[SG4] Cd2ZnS2Te(010) surface (Imm2), 4.2 Å film: ionization potential = 4.87 eV